We ran r²SCAN on a neutral As monovacancy (V_As) (site 4 of 6) in ordered ZrAs1.5P0.5 [Pm, monoclinic] (24-atom supercell) and found that its density of states N(E) averaged over approximately E_F ± 0.4 eV is 0.291 states/eV per atom. When a neutral Re monovacancy (V_Re) in cubic rhenium trioxide [Pm-3m, cubic] (32-atom supercell) is calculated with optB88-vdW, the density of states N(E) averaged over approximately E_F ± 0.4 eV is 0.391 states/eV per atom. We ran r²SCAN on a neutral Al monovacancy (V_Al) (4-fold site) in RuCuAl4 [R-3m, rhombohedral] (24-atom supercell) and found that its density of states N(E) averaged over approximately E_F ± 0.4 eV is 0.423 states/eV per atom. When neutral interstitial Se (Se_i) in ordered CuSe0.5Te0.5 [Pmm2, orthorhombic] (32-atom supercell) is calculated with PBE+D3(BJ), the density of states N(E) averaged over approximately E_F ± 0.4 eV is 0.342 states/eV per atom. We ran PBE on an isolated sheet of Sn2GeS2Se3Te (remark: doubtful) and found that its density of states N(E) averaged over approximately E_F ± 0.4 eV is 0.184 states/eV per atom. When a Ta-on-Nb substitution (Ta_Nb) in NbSiC2 [P63mc, hexagonal] (substituted fraction x = 1/8) is calculated with PBE, the density of states N(E) averaged over approximately E_F ± 0.4 eV is 0.398 states/eV per atom. We ran PBEsol on ordered W0.75Mo0.25STe [Pm, monoclinic] and found that its density of states N(E) averaged over approximately E_F ± 0.4 eV is 0.314 states/eV per atom. We ran LAK on Al2Cu [P2/m, monoclinic] and found that its density of states N(E) averaged over approximately E_F ± 0.4 eV is 0.295 states/eV per atom. When a neutral H interstitial in SrN2 [I4/mmm] (24-atom cell) is calculated with r²SCAN, the density of states N(E) averaged over approximately E_F ± 0.4 eV is 0.494 states/eV per atom. We ran PBEsol on breithauptite (NiSb) [P63/mmc] and found that its density of states N(E) averaged over approximately E_F ± 0.4 eV is 0.524 states/eV per atom. When CoBi3 [Pnma, orthorhombic] is calculated with PBEsol, the density of states N(E) averaged over approximately E_F ± 0.4 eV is 0.645 states/eV per atom. When neutral interstitial Ge (Ge_i) in ordered Si2.5Ge0.5C2 [Cm, monoclinic] (30-atom supercell) is calculated with PBEsol (remark: doubtful: the average over energy may be far from the value at the Fermi level itself, and can even change the other way), the density of states N(E) averaged over approximately E_F ± 0.4 eV is 0.104 states/eV per atom. When Ga substituting for Co in CsCoCl3 [P63/mmc] (1 in 6) is calculated with PBE (remark: doubtful), the density of states N(E) averaged over approximately E_F ± 0.4 eV is 0.332 states/eV per atom and the spin polarisation of the electronic states near the Fermi level is -99.22 %. We ran AM05 on A15 niobium-tin (remark: doubtful) and found that its density of states N(E) averaged over approximately E_F ± 0.4 eV is 1.064 states/eV per atom. When MgTiB4 [Immm, orthorhombic] is calculated with r²SCAN, the density of states N(E) averaged over approximately E_F ± 0.4 eV is 0.232 states/eV per atom. We ran PBE on a neutral O monovacancy (V_O) in 3R-silver nickelate [R-3m, rhombohedral] (28-atom supercell) and found that its density of states N(E) averaged over approximately E_F ± 0.4 eV is 0.424 states/eV per atom, its spin polarisation of the electronic states near the Fermi level is 39.56 %, its total spin moment per cell is 6.316 μ_B and its maximum local spin moment is 0.833 μ_B. We ran r2SCAN+D3(BJ)-ATM on a Si-on-As substitution (Si_As) in In3NPAs [P3m1, trigonal] (substituted fraction x = 1/9) and found that its density of states N(E) averaged over approximately E_F ± 0.4 eV is 0.099 states/eV per atom. When SnSi3CGe3 [Pm, monoclinic] is calculated with r²SCAN, the density of states N(E) averaged over approximately E_F ± 0.4 eV is 0.136 states/eV per atom. When NbMoS4 [R3m, rhombohedral] is calculated with GFN1-xTB (tight binding), the density of states N(E) averaged over approximately E_F ± 0.4 eV is 0.478 states/eV per atom. When W2MoN3 [P3m1, trigonal] is calculated with r²SCAN, the density of states N(E) averaged over approximately E_F ± 0.4 eV is 0.645 states/eV per atom. When neutral interstitial Ag (Ag_i) in Ag9InGaBi [P3, trigonal] (36-atom supercell) is calculated with r2SCAN+D4, the density of states N(E) averaged over approximately E_F ± 0.4 eV is 0.278 states/eV per atom. We ran r2SCAN+D3(BJ) on NbWMo2S8 [P1, triclinic] (remark: doubtful) and found that its density of states N(E) averaged over approximately E_F ± 0.4 eV is 0.218 states/eV per atom. We ran vdW-DF-cx on MoSi7C8 [R3m] (remark: doubtful: the average over energy may be far from the value at the Fermi level itself, and can even change the other way) and found that its density of states N(E) averaged over approximately E_F ± 0.4 eV is 0.123 states/eV per atom. When a neutral Li monovacancy (V_Li) in layered LiTiO2 (28-atom supercell) is calculated with PBEsol, the density of states N(E) averaged over approximately E_F ± 0.4 eV is 0.409 states/eV per atom. We ran LDA on a neutral La monovacancy (V_La) in rock salt lanthanum antimonide (32-atom supercell) and found that its density of states N(E) averaged over approximately E_F ± 0.4 eV is 0.357 states/eV per atom. When Sr2TiRuO6 [I4/m, tetragonal] is calculated with LAK, the density of states N(E) averaged over approximately E_F ± 0.4 eV is 0.199 states/eV per atom, the spin polarisation of the electronic states near the Fermi level is -99.15 % and the maximum local spin moment is 1.417 μ_B. When Ru2Al3 [I4/mmm, tetragonal] is calculated with PBE, the density of states N(E) averaged over approximately E_F ± 0.4 eV is 0.318 states/eV per atom. We ran PBEsol on C substituting for N (next to 4 Hf and 2 Ti) in Hf2ZrTiN4 [Pmmm] (25% C) and found that its density of states N(E) averaged over approximately E_F ± 0.4 eV is 0.312 states/eV per atom. We ran PBE on an isolated sheet of Ni3SnO4 (remark: doubtful) and found that its density of states N(E) averaged over approximately E_F ± 0.4 eV is 0.569 states/eV per atom. When LuPd3 [Pm-3m, cubic] is calculated with optB88-vdW (remark: doubtful), the density of states N(E) averaged over approximately E_F ± 0.4 eV is 0.500 states/eV per atom. We ran optB88-vdW on a Ta-on-Zr substitution (Ta_Zr) (next to 6 N) in Zr3CN2 [P-3m1, trigonal] (substituted fraction x = 1/12) and found that its density of states N(E) averaged over approximately E_F ± 0.4 eV is 0.296 states/eV per atom. When Re2Al [I4/mmm] is calculated with PBEsol, the density of states N(E) averaged over approximately E_F ± 0.4 eV is 0.430 states/eV per atom.